compound  system  theory  remark  result
amorphous In$_{2}$O$_{3}$ (a-In$_{2}$O$_{3}$)  O atom (bonded to 3 In; 3.63 Å from the defect) at interstitial H (charge +1; as a hydroxyl; nearest metals In at 2.6 Å, In at 2.6 Å, In at 2.6 Å, In at 3.1 Å and In at 3.5 Å)  r2SCAN  such values missed their lab check; a learned potential made the glass  NQCC C_Q for ¹⁷O 5.59 MHz; electric field gradient asymmetry parameter 0.54
Ga/V co-substituted Pca2₁ Hf$_{0.5}$Zr$_{0.5}$O$_{2}$ (Ga on 9.38% of cation sites, V on 9.38% of cation sites)  stress-free, one quasi-random Hf13Zr13Ga3V3O64 cell  r2SCAN+rVV10  not checked against measurements  ⟨ε$_{∞}$⟩ 5.13
polar orthorhombic (Pca21) HfO2 with Ca on 3.12% of the cation sites and compensating vacancies on 1.56% of the O sites  clamped to the polar phase's (001) plane at 0% biaxial strain, in its own lowest orientation, one quasi-random Hf31CaO63 cell  r2SCAN+rVV10  not checked against measurements  shortest axis of the pseudocubic unit cell 5.021 Å; middle pseudocubic lattice parameter 5.063 Å; pseudocubic long-axis length 5.235 Å
amorphous InGaZnO$_{4}$ (a-InGaZnO$_{4}$)  O atom (neighbours In at 2.11 Å (which has 5 O), In at 2.12 Å (5 O), In at 2.13 Å (5 O); 2.77 Å from the defect) at an O vacancy holding one H (charge +1; as H on metal; the missing O was bonded to 1 In, 1 Ga and 1 Zn; nearest metals Ga at 2.0 Å, Zn at 2.0 Å, In at 2.5 Å, Zn at 3.2 Å and In at 3.4 Å)  HSE06 on r2SCAN geometries  such values missed their lab check; a learned potential made the glass  NQCC C_Q for ¹⁷O 6.20 MHz; electric field gradient asymmetry parameter 0.44
SiO$_{2}$ (amorphous, OH coverage 4.1 nm⁻²)  reaction O-H* + SiMe3(NHSiMe3) → O-SiMe2(NHSiMe3)* + CH4 (first ligand exchange), 1.45 nm² cell  HSE06-D3(BJ)//r2SCAN+rVV10 with a CCSD(T) cluster correction  not checked against measurements; one patch of a glass that a learned potential made  binding energy of the reactant to the surface (negative if bound) -1.22 eV; ΔE$_{rxn}$ (separated reactants → separated products) -1.99 eV; reaction energy from isolated reactants to adsorbed products (before desorption) -2.25 eV; E$_{des}$ of the gas-phase product 0.26 eV
neutral Sb atom interacting with a neutral Xe atom in vacuum  lowest electronic state found, classical scattering by the repulsive part of the potential, by centre-of-mass energy  scalar-relativistic r2SCAN  not checked against measurements  momentum-transfer cross section at 100 eV 6.22 Å²; momentum-transfer cross section at 300 eV 3.86 Å²; momentum-transfer cross section at 1000 eV 2.16 Å²; momentum-transfer cross section at 3000 eV 1.14 Å²
reaction Mo(N(CH3)2)4* → Mo(CH3NCH2)(N(CH3)2)3* + H* on Mo(110) precovered with 4.6 H per nm²  1.75 nm² cell  harmonic transition-state theory on optB88-vdW//rev-vdW-DF2  the same calculation in rev-vdW-DF2 missed its lab check on clean surfaces' barriers; may be too fast, as any rise to the separated fragments isn't counted  log10 k$_{f}$(200 °C) in s⁻¹ 9.5; log10 k$_{f}$(300 °C) in s⁻¹ 10.1; log10 k$_{f}$(400 °C) in s⁻¹ 10.5; log₁₀ of the reaction probability per gas-surface collision at 300 °C, without blocking by the layer 0.0
t-ZrO$_{2}$ (P42/nmc)  clamped to the polar phase's (111) plane at +1% biaxial strain, in its own lowest orientation  r2SCAN+rVV10  -  mean Z* of Zr 5.43 e; mean Z* of O -2.71 e
Al:HfO$_{2}$ in the non-polar Pbcn phase, with Al on 6.25% of cation sites and compensating V_O on 1.56% of O sites  clamped to the polar phase's (001) plane at 0% biaxial strain, in its own lowest orientation, one quasi-random Hf30Al2O63 cell  r2SCAN  not checked against measurements  total energy relative to the ferroelectric orthorhombic (Pca2_1) film 36.5 meV per formula unit
dissociation of SeO$_{2}$Br⁻ into SeOBr and O⁻ in the gas phase  -  ωB97M-V//ωB97X-D3(BJ)  not checked against measurements  ΔE of dissociation at 0 K 5.38 eV
bare Ru(0001)  tricarbonyl(trimethylenemethane)ruthenium adsorbed on a full inhibitor layer of butylphosphonic acid (bound by BuPO3H2 → PC4H10O3* + ½ H2; 5.7 per nm²), 1.57 nm² cell  transition-state theory on r2SCAN+rVV10  not checked against measurements; the reference layer relaxed to a lower form; with estimated vibrations  base-10 logarithm of the rate constant for desorption of the intact molecule in s⁻¹ at 150 °C 12.8
H$_{2}$PO$_{4}$⁻ attack on a Ti(OH)$_{3}$-OTi(OH)$_{3}$ cluster representing TiO$_{2}$ with Ti–O bond rupture in aqueous medium  3 further explicit waters, etchant at 1 mol/L, a path on which the metal first binds the new group  r2SCAN-D4/SMD//B3LYP-D4  this method missed its lab check; includes the metal's uptake of water; the metal may hold too few waters; forms with a further bridge, which can be much lower, were left out  ΔG(separated reactants → Int3, 25 °C) with the bond unbroken and a new metal-bound group other than H₂O -27.5 kJ mol⁻¹; fourth transition-state free energy with respect to infinitely separated reactants (titanium–oxygen bond cleavage, 25 °C) -0.9 kJ mol⁻¹; Gibbs energy of the fourth intermediate relative to the separated reactants (with the bond whole and a new group other than water on the metal, 25 °C) -7.2 kJ/mol; Gibbs free energy of the fifth transition state (Ti–O bond cleavage) relative to the separated reactants at 25 °C -2.4 kJ mol⁻¹; Gibbs free energy of the product complex relative to the separated reactants at 25 °C -11.5 kJ mol⁻¹
bare (100) face of TiN  reaction EtOH → C2H5O* + H* (by C-H scission, on the surface's metal atoms; EtOH = ethanol), 1.16 nm² cell  rev-vdW-DF2//r2SCAN+rVV10  not checked against measurements  energy change of reaction from isolated reactants to adsorbed products 0.00 eV
clean (111) facet of Cu  inhibitor layer of butylsilane (bound by SiH3(nBu) → SiC4H11* + ½ H2), 1.48 nm² cell  RPBE//r2SCAN+rVV10  r2SCAN+rVV10 missed its lab check on layers' densities and losses  ΔE$_{rxn}$ per added molecule, 0 → 0.7 nm⁻² 0.37 eV; ΔE$_{rxn}$ per added molecule, 0.7 → 1.3 nm⁻² 0.43 eV; ΔE$_{rxn}$ per added molecule, 1.3 → 2 nm⁻² 0.38 eV; ΔE$_{rxn}$ per added molecule, 2 → 2.7 nm⁻² 0.73 eV; ΔE$_{rxn}$ per added molecule, 2.7 → 3.4 nm⁻² -0.02 eV; ΔE$_{rxn}$ per added molecule, 3.4 → 4 nm⁻² 1.09 eV
CH$_{2}$CHI(ads) on Pt(111)  -  detailed balance with unit sticking on rev-vdW-DF2  this method missed its lab check on binding energies  log10 of the rate constant for desorption in s⁻¹ at 200 °C -5.0; log10 of the rate constant for desorption in s⁻¹ at 300 °C -1.1; log10 of the rate constant for desorption in s⁻¹ at 400 °C 1.7
a-Al$_{2}$O$_{3}$ with an OH site density of 7.2 sites/nm²  reaction O-H* + Mo(MeCp)(CO)2(NO) → O-Mo(CO)2(NO)* + MeCpH (Mo(MeCp)(CO)2(NO) = dicarbonyl(methylcyclopentadienyl)(nitrosyl)molybdenum) at a full inhibitor layer of (dimethylamino)trimethylsilane (bound by SiMe3(NMe2) + H* → SiC3H9* + C2H7N; 2.7 per nm²), less one molecule per cell,, 1.11 nm² cell  r2SCAN+rVV10  not checked against measurements; one patch of a glass that a learned potential made; the slab has a lower form  energy change of reaction from isolated reactants to adsorbed products 0.32 eV; ΔE$_{rxn}$ (separated reactants → separated products) 0.96 eV
(0001)-oriented β-Si$_{3}$N$_{4}$ with surface concentrations of 6.0 × 10¹⁴ OH/cm² and 6.0 × 10¹⁴ NH/cm²  surface O atom (bonded to Si, and to Hf of the adsorbate; accepting an H bond from N; level with the adsorbate-free surface's top heavy atom) beside the adsorbed product of the step O-H* + Hf(NMe2)4 → O-Hf(NMe2)3* + HNMe2, coverage 0.67 per nm²  r2SCAN ΔSCF on r2SCAN+rVV10 geometries  its lab check passed, but had no case like this; the surface is metastable, as it has a lower form; the product may have lower forms  O 1s BE (vs. E$_{vac}$ of the adsorbate-free surface, one-point calibration to experiment) 536.32 eV
an isolated pair of neutral Ti and Pt atoms  lowest electronic state found, relative to the separate atoms  scalar-relativistic MP2  not checked against measurements; lacks spin-orbit coupling, which matters here  interatomic potential energy U(r) at r = 1 Å 139.2 eV; interatomic potential energy U(r) at r = 1.1 Å 83.11 eV; interatomic potential energy U(r) at r = 1.2 Å 48.68 eV; interatomic potential energy U(r) at r = 1.3 Å 27.47 eV; interatomic potential energy U(r) at r = 2 Å -4.518 eV
gas-phase ion-pair formation e⁻ + In(O)Me → InMe⁺ + O⁻ + e⁻  -  CCSD(T)//ωB97X-D3(BJ)  not checked against measurements  thermodynamic energy threshold E$_{thr}$ at 0 K 9.48 eV
Ca-Hf co-doped wurtzite AlN with 8.33% Ca and 8.33% Hf on the cation sites  stress-free, one quasi-random Al40Ca4Hf4N48 cell  HSE06  -  basal-plane static dielectric constant at fixed strain 8.64; static dielectric tensor component ε$_{33}$ at fixed strain 10.92
non-crystalline In-Zn oxide of metal composition In:Zn = 1:1  Zn atom (bonded to 4 O; 2.23 Å from the defect) at an O vacancy (charge +2; the missing O was bonded to 1 In and 3 Zn; nearest metals Zn at 1.9 Å, In at 2.1 Å, Zn at 2.2 Å, Zn at 3.1 Å and Zn at 3.2 Å)  r2SCAN  not checked against measurements; a learned potential made the glass; without the cell's charged background, about 0.2 eV higher per unit of positive charge; with the core hole its sign may differ  initial-state Zn 1s core-level binding energy shift relative to the Zn average in the defect-free film 0.59 eV; initial-state zinc 1s core-electron binding energy minus that of the same atom without the defect 0.70 eV
free-standing HfO$_{2}$ slab (parent phase: polar orthorhombic Pca21, orientation: (011), cation layers: 4)  polar axis c, bare  r2SCAN+rVV10  not checked against measurements; it may have no barrier to the lower form; only metastable; the k-mesh can miss a band edge  E$_{ea}$ relative to the bulk conduction-band edge (positively polarised face) 1.28 eV; electron affinity from the bulk CBM at the negative polar surface 1.97 eV
atomic C on the Rh(100) surface  1.7 C atoms/nm², most stable site  rev-vdW-DF2  this method missed its lab check on pure metals  C adsorption energy relative to gas-phase CH$_{4}$ − 2 H$_{2}$ (negative = exothermic) 0.59 eV
Sb4 cluster adsorbed on clean AlN(10$\bar{1}$0)  unreacted with the surface  HSE06+D3(BJ)//r2SCAN+rVV10  the same calculation in r2SCAN+rVV10 missed its lab check  energy of the heaped or upright form less the flat-lying form 1.72 eV